{"compound": "amorphous gallium-zinc oxide (2:1 Ga:Zn)", "system": "O atom (bonded to 3 Ga; 3.70 Å from the defect) at an O vacancy (charge +2; the missing O was bonded to 2 Ga and 2 Zn; nearest metals Ga at 2.2 Å, Zn at 2.4 Å, Ga at 2.4 Å, Zn at 2.7 Å and Zn at 2.8 Å)", "method": "HSE06 on r²SCAN geometries", "remark": "such values missed their lab check; a learned potential made the glass", "¹⁷O C_Q [MHz]": 5.50}
{"compound": "amorphous In-Zn oxide (In:Zn = 1:3)", "system": "O atom (neighbours Zn at 1.84 Å (which has 4 O), Zn at 1.84 Å (4 O), In at 2.11 Å (4 O); H at 2.26 Å; 2.26 Å from the defect) at an O vacancy with one H 4.1 Å away (charge -1; as H on metal; the missing O was bonded to 1 In and 3 Zn; the metals nearest to the vacant site are In at 1.4 Å, Zn at 1.8 Å, Zn at 2.1 Å, Zn at 2.7 Å and Zn at 3.3 Å)", "method": "DFT-r2SCAN", "remark": "such values missed their lab check; a learned potential made the glass; it may ionize in a larger cell; metals trap two of the electrons, and in HSE06 such forms are almost never as stable as charge +1", "¹⁷O C_Q [MHz]": 5.91, "EFG asymmetry parameter η": 0.24}
{"compound": "amorphous gallium-zinc oxide (1:2 Ga:Zn)", "system": "O atom (bonded to 1 Ga and 2 Zn; 3.90 Å from the defect) at interstitial H (charge -1; as a hydroxyl; nearest metals Ga at 2.3 Å, Zn at 2.4 Å, Ga at 2.6 Å, Ga at 2.7 Å and Zn at 2.8 Å)", "method": "DFT-r2SCAN", "remark": "such values missed their lab check; a learned potential made the glass; it may ionize in a larger cell; metals trap two of the electrons, and in HSE06 such forms are almost never as stable as charge +1; the sign means little, as η is near 1", "¹⁷O C_Q [MHz]": 4.83, "EFG asymmetry parameter η": 0.97}
{"compound": "a-InGaZnO4 (low density, 4.75 g/cc)", "system": "O atom (of a hydroxyl; neighbours Zn at 1.98 Å (which has 4 O), Zn at 2.10 Å (3 O), In at 2.54 Å (6 O); H at 0.966 Å; 0.97 Å from the defect) at interstitial H (charge -1; as a hydroxyl; nearest metals Zn at 2.6 Å, Zn at 2.7 Å, In at 3.0 Å, Ga at 3.5 Å and In at 3.8 Å)", "method": "HSE06 on r²SCAN geometries", "remark": "such values missed their lab check; a learned potential made the glass; the structure isn't a minimum in HSE06; metals trap two of the electrons, and in HSE06 such forms are almost never as stable as charge +1; includes a lasting rearrangement of the glass", "¹⁷O C_Q [MHz]": -6.53, "EFG asymmetry parameter η": 0.30}
{"compound": "amorphous indium-zinc oxide (1:5 In:Zn)", "system": "O atom (bonded to 4 Zn; 2.67 Å from the defect) at interstitial H (charge -1; as H on metal; nearest metals Zn at 1.7 Å, Zn at 1.7 Å, Zn at 1.7 Å, Zn at 3.3 Å and Zn at 3.4 Å)", "method": "LAK on r²SCAN geometries", "remark": "such values missed their lab check; a learned potential made the glass; usually not the lowest form at this charge; the sign means little, as η is near 1", "¹⁷O C_Q [MHz]": -2.84}
{"compound": "amorphous indium-zinc oxide (2:1 In:Zn)", "system": "O atom (bonded to 3 In; to 3 In and 1 Zn without the defect; 3.07 Å from the defect) at an O vacancy holding two H (charge 0; as two H on metals; the missing O was bonded to 2 In and 2 Zn; nearest metals Zn at 2.1 Å, In at 2.3 Å, In at 2.5 Å, In at 3.0 Å and Zn at 3.3 Å)", "method": "HSE06 on r²SCAN geometries", "remark": "such values missed their lab check; a learned potential made the glass; includes a lasting rearrangement of the glass", "¹⁷O C_Q [MHz]": 5.53}
{"compound": "amorphous indium-gallium oxide (1:5 In:Ga)", "system": "O atom (bonded to 3 In and 1 Ga; 2.68 Å from the defect) at interstitial H (charge -1; as H on metal; nearest metals Ga at 1.5 Å, In at 2.2 Å, Ga at 2.7 Å, Ga at 3.1 Å and Ga at 3.2 Å)", "method": "HSE06 on r²SCAN geometries", "remark": "such values missed their lab check; a learned potential made the glass; usually not the lowest form at this charge", "¹⁷O C_Q [MHz]": 3.07}
{"compound": "a-InGaZnO (In:Ga:Zn = 4:2:3)", "system": "O atom (bonded to 1 In and 4 Zn; to 1 In and 3 Zn without the defect; 2.89 Å from the defect) at interstitial H (charge -1; as H on metal; nearest metals Zn at 1.6 Å, In at 2.0 Å, Zn at 2.7 Å, Zn at 2.8 Å and Zn at 3.1 Å)", "method": "DFT-r2SCAN", "remark": "such values missed their lab check; a learned potential made the glass; usually not the lowest form at this charge; includes a lasting rearrangement of the glass", "¹⁷O C_Q [MHz]": 1.00, "EFG asymmetry parameter η": 0.89}